1. alpha-aluminum oxide, defect pair of an Y substitutional on Al and a C substitutional on O, charge +1, spin 1/2, about C1 symmetry, nucleus: Al with 5 O at 1.86 to 1.99 Å and 1 C at 2.10 Å, 2.1 Å from the atom with the most spin: r2SCAN on HSE06 geometries (remark: a lower, rearranged state exists; the isotropic part lacks core polarization) ²⁷Al isotropic hyperfine coupling constant 34.8 MHz, ²⁷Al dipolar hyperfine coupling b (A∥ = a_iso + 2b) 6.37 MHz
2. 2H-aluminum nitride, defect pair of a H interstitial defect and a Ti substitutional on Al, charge -2, spin 1, about Cs symmetry, nucleus: Al with 4 N at 1.83 to 1.91 Å, 3.23 Å from the atom with the most spin, mean of 2 alike: DD-PBE0 on HSE06 geometries (remark: the isotropic part lacks core polarization) ²⁷Al isotropic hyperfine coupling constant 5.49 MHz, ²⁷Al dipolar hyperfine coupling b (A∥ = a_iso + 2b) 0.52 MHz